Simulation summary

Crystal & Symmetry & Case & Theory & Remark & Result \\
\hline
Ga2AlAs3 & P3m1, #156 & - & DFT-LDA & - & energy of formation -0.4 eV/atom \\
CdO & F-43m & - & DFT (PBEsol) & - & shear modulus (Hill average) 15.65 GPa; Young's modulus (Hill average) 44.77 GPa; elastic constant C11 115.7 GPa; elastic constant C12 102.9 GPa; elastic constant C44 28.04 GPa \\
MnPSe3 & - & two-dimensional (2D) nanosheet & rSCAN & not the ground state & net moment 1.0 μB/atom \\
Ni3Zn3In2 & Pmm2, #25 & - & DFT (PBE) & - & density 8.392 g/cm³; mean distance to the nearest neighbour 2.568 Å; lattice constant a 4.366 Å; lattice constant b 5.624 Å; lattice constant c 4.850 Å; mean distance from the In site to its 12 nearest neighbours 2.804 Å \\
ordered W0.5Mo0.5Co3 & P-6m2, #187 & (11-20) biaxial strain, ε = +0.8% & PET-OMat-S (machine-learned potential) & - & volume 12 Å³/atom \\
Mn4Ni3Pd & Im-3m & +3% biaxial strain in the (111) plane & AM05 & - & density of states within about 0.4 eV of the Fermi level 0.798 states/eV per atom; largest spin moment on one atom 3.471 μB \\
orthorhombic Ba2LaCu3O7 & - & [001] axis strained by +3%, remaining dimensions unchanged & DFT (PBEsol) & - & energy relative to the unstrained cell 5.472 meV/atom \\
SrAl2ZrO6 & R32, #155 & with the lattice vectors of BaAl2ZrO6 & PBE0@PBE & - & calculated smallest direct gap 6.024 eV \\